[r2SCAN+rVV10] α-cristobalite SiO2(101) surface with 4.9 single silanol groups per nm², surface O atom (bonded to Si, and to Mg of the adsorbate; 0.4 Å below the adsorbate-free surface's top heavy atom) beside the adsorbed product of the step Mg-O-H* + HfCl4 → Mg-O-HfCl3* + HCl (earlier: MgCp2 binds at O-H and loses Cp as CpH, then H2O replaces the grafted group's Cp with OH, releasing CpH), coverage 0.61 × 10¹⁴ cm⁻² (remark: the product may have lower forms): interatomic distance between bonded O and Si atoms = 1.57 Å, distance from surface O to the bonded Mg atom of the adsorbate = 1.87 Å